Relaxed structures from a DFT study of the reaction AlH(CH3)2* → AlH(CH3)* + CH3* on Al-terminated RuAl(100) precovered with 5.6 Cl per nm²

They can include metastable forms and reference structures, such as a clean host or a free molecule. Learned potentials proposed many of the starting structures, and made any amorphous part.

A slab (Al48Cl6Ru36), relaxed in rev-vdW-DF2 with the first 48 atoms held:
90
Lattice="10.7907 0 0 -4.1503 9.9606 0 0 0 27.5" pbc="T T F"
Al 0 0 6
Al 4.15 0.83 6
Al 8.3 1.66 6
Al 1.66 2.49 6
Al 5.81 3.32 6
Al -0.83 4.15 6
Al 3.32 4.98 6
Al 7.471 5.81 6
Al 0.83 6.64 6
Al 4.98 7.471 6
Al -1.66 8.3 6
Al 2.49 9.131 6
Ru 2.075 0.415 7.496
Ru 6.225 1.245 7.496
Ru -0.415 2.075 7.496
Ru 3.735 2.905 7.496
Ru 7.886 3.735 7.496
Ru 1.245 4.565 7.496
Ru 5.395 5.395 7.496
Ru -1.245 6.225 7.496
Ru 2.905 7.056 7.496
Ru 7.055 7.886 7.496
Ru 0.415 8.716 7.496
Ru 4.565 9.546 7.496
Al 0 0 8.993
Al 4.15 0.83 8.993
Al 8.3 1.66 8.993
Al 1.66 2.49 8.993
Al 5.81 3.32 8.993
Al -0.83 4.15 8.993
Al 3.32 4.98 8.993
Al 7.471 5.81 8.993
Al 0.83 6.64 8.993
Al 4.98 7.471 8.993
Al -1.66 8.3 8.993
Al 2.49 9.131 8.993
Ru 2.075 0.415 10.489
Ru 6.225 1.245 10.489
Ru -0.415 2.075 10.489
Ru 3.735 2.905 10.489
Ru 7.886 3.735 10.489
Ru 1.245 4.565 10.489
Ru 5.395 5.395 10.489
Ru -1.245 6.225 10.489
Ru 2.905 7.056 10.489
Ru 7.055 7.886 10.489
Ru 0.415 8.716 10.489
Ru 4.565 9.546 10.489
Al 0.017 0.02 11.976
Al 4.134 0.811 11.96
Al 8.326 1.656 11.984
Al 1.646 2.491 11.998
Al 5.826 3.346 11.969
Al -0.852 4.136 11.991
Al 3.301 5.002 11.992
Al 7.473 5.798 11.989
Al 0.842 6.665 11.996
Al 4.971 7.442 11.989
Al -1.654 8.303 11.986
Al 2.489 9.112 11.988
Ru 6.228 1.274 13.458
Ru 3.765 2.916 13.457
Ru 7.877 3.692 13.529
Ru 1.193 4.6 13.493
Ru 5.359 5.381 13.539
Ru 7.043 7.879 13.503
Ru 0.446 8.72 13.53
Ru 4.575 9.509 13.464
Ru 2.074 0.443 13.566
Ru -0.419 2.097 13.593
Ru -1.214 6.202 13.552
Ru 2.917 7.056 13.609
Al 4.176 0.845 14.765
Al 7.46 5.784 14.782
Al -1.651 8.293 14.779
Al 6.622 9.956 14.792
Al 8.272 1.588 14.92
Al 1.697 2.571 14.901
Al 3.257 4.918 14.912
Al 2.53 9.184 14.918
Al 5.822 3.342 14.983
Al -0.887 4.134 15.023
Al 0.844 6.686 15.019
Al 4.999 7.436 15.004
Cl 7.47 0.374 16.83
Cl 2.418 3.671 16.83
Cl 5.864 3.474 17.135
Cl 5.397 7.406 17.14
Cl -1.17 3.965 17.16
Cl 0.852 7.082 17.155
